First-principles data

Task: estimate the r²SCAN+rVV10 result for Ba2As [#139].
Answer: solar absorptance of a flat surface 67 % and −ε1/ε2 at 800 nm 0.00

Task: estimate the DFT-r2SCAN result for CsBiO2 [C2/c].
Answer: maximum eigenvalue of the hole effective-mass tensor 12.628 m0 and energy separation between the highest and second-highest valence bands at the VBM k-point 0.85 eV